substrate-free ZrO₂ film with a thickness of 8 cation layers, cut parallel to the (011) plane of the polar Pca21 crystal, P ∥ c, F⁻(ads) on the P+ face and substitutional F_O on the P− face, 2 of each per 38 Å² cell by one-shot HSE06 on r²SCAN+rVV10 orbitals and geometries (remark: not checked against measurements) -> E_rel of the parent crystal (reference: bulk monoclinic P21/c) 62.4 meV per cation
freestanding (110)-oriented tetragonal HfO₂ (P42/nmc) thin film with a thickness of 6 cation layers, 1 oxygen per 26 Å² of each face exchanged for 2 fluorine apiece, indices for lattice parameters 3.6, 3.6 and 5.2 Å by HSE06 on r²SCAN+rVV10 geometries (remark: not checked against measurements) -> E_rel of the parent crystal (reference: bulk monoclinic P21/c) 154.7 meV per cation